* In2BrCl [P4/mmm], superlattice with 1/1 periodicity: GGA-PBEsol cell volume per atom 32.7 Å³/atom
* HfTiCo2B6 [Amm2], 1 + 1 superlattice: r2SCAN+rVV10 cell volume per atom 8.6 Å³/atom